{"formula": "Ti2InN", "sg": "P63/mmc", "case": "r2SCAN structure", "xc": "HSE06 + Boltzmann transport with a constant mean free path", "remark": "not checked against measurements", "transverse orbital magnetoresistance Δρ/ρ (averaged over three axes, with field times mean free path at 100 T nm) [%]": 1.7, "transverse orbital magnetoresistance Δρ/ρ (averaged over three axes, with field times mean free path at 1000 T nm) [%]": 44, "longitudinal orbital magnetoresistance Δρ/ρ (averaged over three axes, with field times mean free path at 100 T nm) [%]": 0.55, "longitudinal orbital magnetoresistance Δρ/ρ (averaged over three axes, with field times mean free path at 1000 T nm) [%]": 9.4}
{"formula": "Mg2Hg", "sg": "Pnma", "case": "r2SCAN structure, axes b < a < c", "xc": "r2SCAN + SOC + Boltzmann transport with a constant mean free path", "remark": "not checked against measurements", "transverse orbital magnetoresistance Δρ/ρ (averaged over three axes, with field times mean free path at 100 T nm) [%]": 4.7, "transverse orbital magnetoresistance Δρ/ρ (averaged over three axes, with field times mean free path at 1000 T nm) [%]": 96, "longitudinal orbital magnetoresistance Δρ/ρ (averaged over three axes, with field times mean free path at 100 T nm) [%]": 2.0, "longitudinal orbital magnetoresistance Δρ/ρ (averaged over three axes, with field times mean free path at 1000 T nm) [%]": 28}
{"formula": "Heusler Pd2ScAl", "case": "r2SCAN lattice parameters and atomic positions", "xc": "LAK + Boltzmann transport with a constant mean free path", "remark": "not checked against measurements; the lattice has imaginary phonons at 295 K in one or more functionals", "transverse orbital magnetoresistance Δρ/ρ (averaged over three axes, with field times mean free path at 100 T nm) [%]": 0.85, "transverse orbital magnetoresistance Δρ/ρ (averaged over three axes, with field times mean free path at 1000 T nm) [%]": 25, "longitudinal orbital magnetoresistance Δρ/ρ (averaged over three axes, with field times mean free path at 100 T nm) [%]": 0.25, "longitudinal orbital magnetoresistance Δρ/ρ (averaged over three axes, with field times mean free path at 1000 T nm) [%]": 6.7}
{"formula": "La2Zn3Ge6", "sg": "Cmcm", "case": "crystal structure from r2SCAN, cell edges c, a, b in order of increasing length", "xc": "HSE06 + Boltzmann transport with a constant mean free path", "remark": "not checked against measurements", "transverse orbital magnetoresistance Δρ/ρ (averaged over three axes, with field times mean free path at 100 T nm) [%]": 5.9, "transverse orbital magnetoresistance Δρ/ρ (averaged over three axes, with field times mean free path at 1000 T nm) [%]": 130, "longitudinal orbital magnetoresistance Δρ/ρ (averaged over three axes, with field times mean free path at 100 T nm) [%]": 2.2, "longitudinal orbital magnetoresistance Δρ/ρ (averaged over three axes, with field times mean free path at 1000 T nm) [%]": 23}
{"formula": "Ca2In", "sg": "Pnma", "case": "r2SCAN structure, axes b < a < c", "xc": "r2SCAN + SOC + Boltzmann transport with a constant mean free path", "remark": "not checked against measurements", "transverse orbital magnetoresistance Δρ/ρ (averaged over three axes, with field times mean free path at 100 T nm) [%]": 4.1, "transverse orbital magnetoresistance Δρ/ρ (averaged over three axes, with field times mean free path at 1000 T nm) [%]": 110, "longitudinal orbital magnetoresistance Δρ/ρ (averaged over three axes, with field times mean free path at 100 T nm) [%]": 1.2, "longitudinal orbital magnetoresistance Δρ/ρ (averaged over three axes, with field times mean free path at 1000 T nm) [%]": 17}
{"formula": "La2Au", "sg": "Pnma", "case": "geometry optimized at the r²SCAN level, axis convention b < a < c", "xc": "HSE06 + Boltzmann transport with a constant mean free path", "remark": "not checked against measurements", "transverse orbital magnetoresistance Δρ/ρ (averaged over three axes, with field times mean free path at 100 T nm) [%]": 2.1, "transverse orbital magnetoresistance Δρ/ρ (averaged over three axes, with field times mean free path at 1000 T nm) [%]": 52, "longitudinal orbital magnetoresistance Δρ/ρ (averaged over three axes, with field times mean free path at 100 T nm) [%]": 1.1, "longitudinal orbital magnetoresistance Δρ/ρ (averaged over three axes, with field times mean free path at 1000 T nm) [%]": 17}
{"formula": "TaPtTe5", "sg": "Cmcm", "case": "structure optimized with r2SCAN, axes chosen so that c > b > a", "xc": "r2SCAN + SOC + Boltzmann transport with a constant mean free path", "remark": "not checked against measurements; without dispersion, so weakly bound layers or chains may lie too far apart", "transverse orbital magnetoresistance Δρ/ρ (averaged over three axes, with field times mean free path at 100 T nm) [%]": 2.6, "transverse orbital magnetoresistance Δρ/ρ (averaged over three axes, with field times mean free path at 1000 T nm) [%]": 81, "longitudinal orbital magnetoresistance Δρ/ρ (averaged over three axes, with field times mean free path at 100 T nm) [%]": 0.98, "longitudinal orbital magnetoresistance Δρ/ρ (averaged over three axes, with field times mean free path at 1000 T nm) [%]": 11}
{"formula": "ZrCo2Si2", "sg": "I4/mmm", "case": "r2SCAN structure", "xc": "r2SCAN + SOC + Boltzmann transport with a constant mean free path", "remark": "not checked against measurements", "transverse orbital magnetoresistance Δρ/ρ (averaged over three axes, with field times mean free path at 100 T nm) [%]": 0.76, "transverse orbital magnetoresistance Δρ/ρ (averaged over three axes, with field times mean free path at 1000 T nm) [%]": 29, "longitudinal orbital magnetoresistance Δρ/ρ (averaged over three axes, with field times mean free path at 100 T nm) [%]": 0.26, "longitudinal orbital magnetoresistance Δρ/ρ (averaged over three axes, with field times mean free path at 1000 T nm) [%]": 8.2}
{"formula": "Li2Rh3B2", "sg": "Pbam", "case": "crystal structure from r2SCAN, cell edges c, a, b in order of increasing length", "xc": "r2SCAN + SOC + Boltzmann transport with a constant mean free path", "remark": "not checked against measurements", "transverse orbital magnetoresistance Δρ/ρ (averaged over three axes, with field times mean free path at 100 T nm) [%]": 2.2, "transverse orbital magnetoresistance Δρ/ρ (averaged over three axes, with field times mean free path at 1000 T nm) [%]": 50, "longitudinal orbital magnetoresistance Δρ/ρ (averaged over three axes, with field times mean free path at 100 T nm) [%]": 0.30, "longitudinal orbital magnetoresistance Δρ/ρ (averaged over three axes, with field times mean free path at 1000 T nm) [%]": 5.6}
{"formula": "skutterudite LaOs4P12", "case": "r2SCAN lattice parameters and atomic positions", "xc": "LAK + Boltzmann transport with a constant mean free path", "remark": "not checked against measurements", "transverse orbital magnetoresistance Δρ/ρ (averaged over three axes, with field times mean free path at 100 T nm) [%]": 0.73, "transverse orbital magnetoresistance Δρ/ρ (averaged over three axes, with field times mean free path at 1000 T nm) [%]": 29, "longitudinal orbital magnetoresistance Δρ/ρ (averaged over three axes, with field times mean free path at 100 T nm) [%]": 0.50, "longitudinal orbital magnetoresistance Δρ/ρ (averaged over three axes, with field times mean free path at 1000 T nm) [%]": 21}
{"formula": "NaSn5", "sg": "P-421m", "case": "r2SCAN lattice parameters and atomic positions", "xc": "PBEsol + Boltzmann transport with a constant mean free path", "remark": "not checked against measurements", "transverse orbital magnetoresistance Δρ/ρ (averaged over three axes, with field times mean free path at 100 T nm) [%]": 3.2, "transverse orbital magnetoresistance Δρ/ρ (averaged over three axes, with field times mean free path at 1000 T nm) [%]": 100, "longitudinal orbital magnetoresistance Δρ/ρ (averaged over three axes, with field times mean free path at 100 T nm) [%]": 1.1, "longitudinal orbital magnetoresistance Δρ/ρ (averaged over three axes, with field times mean free path at 1000 T nm) [%]": 14}
{"formula": "MoNi4", "sg": "I4/m", "case": "r2SCAN lattice parameters and atomic positions", "xc": "LAK + Boltzmann transport with a constant mean free path", "remark": "not checked against measurements", "transverse orbital magnetoresistance Δρ/ρ (averaged over three axes, with field times mean free path at 100 T nm) [%]": 1.0, "transverse orbital magnetoresistance Δρ/ρ (averaged over three axes, with field times mean free path at 1000 T nm) [%]": 31, "longitudinal orbital magnetoresistance Δρ/ρ (averaged over three axes, with field times mean free path at 100 T nm) [%]": 0.58, "longitudinal orbital magnetoresistance Δρ/ρ (averaged over three axes, with field times mean free path at 1000 T nm) [%]": 21}
{"formula": "MoSi2-type Hf2Cu", "sg": "I4/mmm", "case": "r2SCAN lattice parameters and atomic positions", "xc": "HSE06 + Boltzmann transport with a constant mean free path", "remark": "not checked against measurements", "transverse orbital magnetoresistance Δρ/ρ (averaged over three axes, with field times mean free path at 100 T nm) [%]": 1.7, "transverse orbital magnetoresistance Δρ/ρ (averaged over three axes, with field times mean free path at 1000 T nm) [%]": 50, "longitudinal orbital magnetoresistance Δρ/ρ (averaged over three axes, with field times mean free path at 100 T nm) [%]": 0.99, "longitudinal orbital magnetoresistance Δρ/ρ (averaged over three axes, with field times mean free path at 1000 T nm) [%]": 17}
{"formula": "LaOsGe3", "sg": "I4mm", "case": "r2SCAN lattice parameters and atomic positions", "xc": "r2SCAN + Boltzmann transport with a constant mean free path", "remark": "not checked against measurements", "transverse orbital magnetoresistance Δρ/ρ (averaged over three axes, with field times mean free path at 100 T nm) [%]": 0.55, "transverse orbital magnetoresistance Δρ/ρ (averaged over three axes, with field times mean free path at 1000 T nm) [%]": 26, "longitudinal orbital magnetoresistance Δρ/ρ (averaged over three axes, with field times mean free path at 100 T nm) [%]": 0.18, "longitudinal orbital magnetoresistance Δρ/ρ (averaged over three axes, with field times mean free path at 1000 T nm) [%]": 7.2}
{"formula": "Ir4Si5", "sg": "P21/m", "case": "geometry optimized at the r²SCAN level, axis convention b < a < c", "xc": "r2SCAN + Boltzmann transport with a constant mean free path", "remark": "not checked against measurements", "transverse orbital magnetoresistance Δρ/ρ (averaged over three axes, with field times mean free path at 100 T nm) [%]": 1.2, "transverse orbital magnetoresistance Δρ/ρ (averaged over three axes, with field times mean free path at 1000 T nm) [%]": 32, "longitudinal orbital magnetoresistance Δρ/ρ (averaged over three axes, with field times mean free path at 100 T nm) [%]": 0.36, "longitudinal orbital magnetoresistance Δρ/ρ (averaged over three axes, with field times mean free path at 1000 T nm) [%]": 9.3}
{"formula": "Ca5Au2", "sg": "C2/c", "case": "r2SCAN structure, axes b < c < a", "xc": "r2SCAN + SOC + Boltzmann transport with a constant mean free path", "remark": "not checked against measurements", "transverse orbital magnetoresistance Δρ/ρ (averaged over three axes, with field times mean free path at 100 T nm) [%]": 3.8, "transverse orbital magnetoresistance Δρ/ρ (averaged over three axes, with field times mean free path at 1000 T nm) [%]": 84, "longitudinal orbital magnetoresistance Δρ/ρ (averaged over three axes, with field times mean free path at 100 T nm) [%]": 2.3, "longitudinal orbital magnetoresistance Δρ/ρ (averaged over three axes, with field times mean free path at 1000 T nm) [%]": 43}
{"formula": "ScNiGe", "sg": "Pnma", "case": "geometry optimized at the r²SCAN level, axis convention b < a < c", "xc": "LAK + Boltzmann transport with a constant mean free path", "remark": "not checked against measurements", "transverse orbital magnetoresistance Δρ/ρ (averaged over three axes, with field times mean free path at 100 T nm) [%]": 1.6, "transverse orbital magnetoresistance Δρ/ρ (averaged over three axes, with field times mean free path at 1000 T nm) [%]": 33, "longitudinal orbital magnetoresistance Δρ/ρ (averaged over three axes, with field times mean free path at 100 T nm) [%]": 0.84, "longitudinal orbital magnetoresistance Δρ/ρ (averaged over three axes, with field times mean free path at 1000 T nm) [%]": 17}
{"formula": "BaAuSn3", "sg": "I4mm", "case": "r2SCAN structure", "xc": "LAK + Boltzmann transport with a constant mean free path", "remark": "not checked against measurements", "transverse orbital magnetoresistance Δρ/ρ (averaged over three axes, with field times mean free path at 100 T nm) [%]": 1.3, "transverse orbital magnetoresistance Δρ/ρ (averaged over three axes, with field times mean free path at 1000 T nm) [%]": 23, "longitudinal orbital magnetoresistance Δρ/ρ (averaged over three axes, with field times mean free path at 100 T nm) [%]": 0.38, "longitudinal orbital magnetoresistance Δρ/ρ (averaged over three axes, with field times mean free path at 1000 T nm) [%]": 3.8}
{"formula": "CaAg2", "sg": "Imma", "case": "structure optimized with r2SCAN, axes chosen so that c > b > a", "xc": "HSE06 + Boltzmann transport with a constant mean free path", "remark": "not checked against measurements", "transverse orbital magnetoresistance Δρ/ρ (averaged over three axes, with field times mean free path at 100 T nm) [%]": 2.6, "transverse orbital magnetoresistance Δρ/ρ (averaged over three axes, with field times mean free path at 1000 T nm) [%]": 50, "longitudinal orbital magnetoresistance Δρ/ρ (averaged over three axes, with field times mean free path at 100 T nm) [%]": 1.6, "longitudinal orbital magnetoresistance Δρ/ρ (averaged over three axes, with field times mean free path at 1000 T nm) [%]": 24}
{"formula": "Pd2In3", "sg": "P-3m1", "case": "r2SCAN lattice parameters and atomic positions", "xc": "r2SCAN + Boltzmann transport with a constant mean free path", "remark": "not checked against measurements", "transverse orbital magnetoresistance Δρ/ρ (averaged over three axes, with field times mean free path at 100 T nm) [%]": 1.0, "transverse orbital magnetoresistance Δρ/ρ (averaged over three axes, with field times mean free path at 1000 T nm) [%]": 34, "longitudinal orbital magnetoresistance Δρ/ρ (averaged over three axes, with field times mean free path at 100 T nm) [%]": 0.51, "longitudinal orbital magnetoresistance Δρ/ρ (averaged over three axes, with field times mean free path at 1000 T nm) [%]": 11}
{"formula": "Ru5Si3", "sg": "Pbam", "case": "crystal structure from r2SCAN, cell edges c, a, b in order of increasing length", "xc": "LAK + Boltzmann transport with a constant mean free path", "remark": "not checked against measurements", "transverse orbital magnetoresistance Δρ/ρ (averaged over three axes, with field times mean free path at 100 T nm) [%]": 2.1, "transverse orbital magnetoresistance Δρ/ρ (averaged over three axes, with field times mean free path at 1000 T nm) [%]": 40, "longitudinal orbital magnetoresistance Δρ/ρ (averaged over three axes, with field times mean free path at 100 T nm) [%]": 0.75, "longitudinal orbital magnetoresistance Δρ/ρ (averaged over three axes, with field times mean free path at 1000 T nm) [%]": 15}
{"formula": "θ-dinickel silicide", "sg": "P63/mmc", "case": "r2SCAN lattice parameters and atomic positions", "xc": "LAK + Boltzmann transport with a constant mean free path", "remark": "not checked against measurements; the lattice has imaginary phonons at 295 K in one or more functionals", "transverse orbital magnetoresistance Δρ/ρ (averaged over three axes, with field times mean free path at 100 T nm) [%]": 0.72, "transverse orbital magnetoresistance Δρ/ρ (averaged over three axes, with field times mean free path at 1000 T nm) [%]": 19, "longitudinal orbital magnetoresistance Δρ/ρ (averaged over three axes, with field times mean free path at 100 T nm) [%]": 0.33, "longitudinal orbital magnetoresistance Δρ/ρ (averaged over three axes, with field times mean free path at 1000 T nm) [%]": 8.5}
{"formula": "NbPSe", "sg": "Immm", "case": "structure optimized with r2SCAN, axes chosen so that c > b > a", "xc": "r2SCAN + Boltzmann transport with a constant mean free path", "remark": "not checked against measurements", "transverse orbital magnetoresistance Δρ/ρ (averaged over three axes, with field times mean free path at 100 T nm) [%]": 1.4, "transverse orbital magnetoresistance Δρ/ρ (averaged over three axes, with field times mean free path at 1000 T nm) [%]": 48, "longitudinal orbital magnetoresistance Δρ/ρ (averaged over three axes, with field times mean free path at 100 T nm) [%]": 0.26, "longitudinal orbital magnetoresistance Δρ/ρ (averaged over three axes, with field times mean free path at 1000 T nm) [%]": 6.8}
{"formula": "Ir2ZnB2", "sg": "I4/mmm", "case": "r2SCAN lattice parameters and atomic positions", "xc": "LAK + Boltzmann transport with a constant mean free path", "remark": "not checked against measurements", "transverse orbital magnetoresistance Δρ/ρ (averaged over three axes, with field times mean free path at 100 T nm) [%]": 3.5, "transverse orbital magnetoresistance Δρ/ρ (averaged over three axes, with field times mean free path at 1000 T nm) [%]": 100, "longitudinal orbital magnetoresistance Δρ/ρ (averaged over three axes, with field times mean free path at 100 T nm) [%]": 1.6, "longitudinal orbital magnetoresistance Δρ/ρ (averaged over three axes, with field times mean free path at 1000 T nm) [%]": 18}
{"formula": "Sc3Cu4Si4", "sg": "Immm", "case": "structure optimized with r2SCAN, axes chosen so that c > b > a", "xc": "HSE06 + Boltzmann transport with a constant mean free path", "remark": "not checked against measurements", "transverse orbital magnetoresistance Δρ/ρ (averaged over three axes, with field times mean free path at 100 T nm) [%]": 1.1, "transverse orbital magnetoresistance Δρ/ρ (averaged over three axes, with field times mean free path at 1000 T nm) [%]": 31, "longitudinal orbital magnetoresistance Δρ/ρ (averaged over three axes, with field times mean free path at 100 T nm) [%]": 0.38, "longitudinal orbital magnetoresistance Δρ/ρ (averaged over three axes, with field times mean free path at 1000 T nm) [%]": 6.3}
{"formula": "YCo2Si2", "sg": "I4/mmm", "case": "r2SCAN lattice parameters and atomic positions", "xc": "r2SCAN + SOC + Boltzmann transport with a constant mean free path", "remark": "not checked against measurements", "transverse orbital magnetoresistance Δρ/ρ (averaged over three axes, with field times mean free path at 100 T nm) [%]": 0.54, "transverse orbital magnetoresistance Δρ/ρ (averaged over three axes, with field times mean free path at 1000 T nm) [%]": 18, "longitudinal orbital magnetoresistance Δρ/ρ (averaged over three axes, with field times mean free path at 100 T nm) [%]": 0.19, "longitudinal orbital magnetoresistance Δρ/ρ (averaged over three axes, with field times mean free path at 1000 T nm) [%]": 9.8}
{"formula": "Nb5Si3B", "sg": "P63/mcm", "case": "r2SCAN lattice parameters and atomic positions", "xc": "LAK + Boltzmann transport with a constant mean free path", "remark": "not checked against measurements", "transverse orbital magnetoresistance Δρ/ρ (averaged over three axes, with field times mean free path at 100 T nm) [%]": 4.5, "transverse orbital magnetoresistance Δρ/ρ (averaged over three axes, with field times mean free path at 1000 T nm) [%]": 86, "longitudinal orbital magnetoresistance Δρ/ρ (averaged over three axes, with field times mean free path at 100 T nm) [%]": 2.4, "longitudinal orbital magnetoresistance Δρ/ρ (averaged over three axes, with field times mean free path at 1000 T nm) [%]": 30}
{"formula": "K3Au5Pb", "sg": "Imma", "case": "r2SCAN structure, axes a < c < b", "xc": "LAK + Boltzmann transport with a constant mean free path", "remark": "not checked against measurements", "transverse orbital magnetoresistance Δρ/ρ (averaged over three axes, with field times mean free path at 100 T nm) [%]": 3.5, "transverse orbital magnetoresistance Δρ/ρ (averaged over three axes, with field times mean free path at 1000 T nm) [%]": 88, "longitudinal orbital magnetoresistance Δρ/ρ (averaged over three axes, with field times mean free path at 100 T nm) [%]": 2.3, "longitudinal orbital magnetoresistance Δρ/ρ (averaged over three axes, with field times mean free path at 1000 T nm) [%]": 38}
{"formula": "ZrBeSi", "sg": "P63/mmc", "case": "r2SCAN lattice parameters and atomic positions", "xc": "HSE06 + Boltzmann transport with a constant mean free path", "remark": "not checked against measurements", "transverse orbital magnetoresistance Δρ/ρ (averaged over three axes, with field times mean free path at 100 T nm) [%]": 10, "transverse orbital magnetoresistance Δρ/ρ (averaged over three axes, with field times mean free path at 1000 T nm) [%]": 190, "longitudinal orbital magnetoresistance Δρ/ρ (averaged over three axes, with field times mean free path at 100 T nm) [%]": 6.7, "longitudinal orbital magnetoresistance Δρ/ρ (averaged over three axes, with field times mean free path at 1000 T nm) [%]": 68}
{"formula": "Ca3Ni4Ga4", "sg": "I-43m", "case": "r2SCAN lattice parameters and atomic positions", "xc": "HSE06 + Boltzmann transport with a constant mean free path", "remark": "not checked against measurements", "transverse orbital magnetoresistance Δρ/ρ (averaged over three axes, with field times mean free path at 100 T nm) [%]": 2.9, "transverse orbital magnetoresistance Δρ/ρ (averaged over three axes, with field times mean free path at 1000 T nm) [%]": 93, "longitudinal orbital magnetoresistance Δρ/ρ (averaged over three axes, with field times mean free path at 100 T nm) [%]": 1.5, "longitudinal orbital magnetoresistance Δρ/ρ (averaged over three axes, with field times mean free path at 1000 T nm) [%]": 23}
{"formula": "NbSiAs", "sg": "P4/nmm", "case": "r2SCAN lattice parameters and atomic positions", "xc": "HSE06 + Boltzmann transport with a constant mean free path", "remark": "not checked against measurements", "transverse orbital magnetoresistance Δρ/ρ (averaged over three axes, with field times mean free path at 100 T nm) [%]": 6.5, "transverse orbital magnetoresistance Δρ/ρ (averaged over three axes, with field times mean free path at 1000 T nm) [%]": 180, "longitudinal orbital magnetoresistance Δρ/ρ (averaged over three axes, with field times mean free path at 100 T nm) [%]": 2.6, "longitudinal orbital magnetoresistance Δρ/ρ (averaged over three axes, with field times mean free path at 1000 T nm) [%]": 28}
{"formula": "CaZnSn", "sg": "P63mc", "case": "r2SCAN structure", "xc": "r2SCAN + Boltzmann transport with a constant mean free path", "remark": "not checked against measurements", "transverse orbital magnetoresistance Δρ/ρ (averaged over three axes, with field times mean free path at 100 T nm) [%]": 2.1, "transverse orbital magnetoresistance Δρ/ρ (averaged over three axes, with field times mean free path at 1000 T nm) [%]": 120, "longitudinal orbital magnetoresistance Δρ/ρ (averaged over three axes, with field times mean free path at 100 T nm) [%]": 0.28, "longitudinal orbital magnetoresistance Δρ/ρ (averaged over three axes, with field times mean free path at 1000 T nm) [%]": 6.3}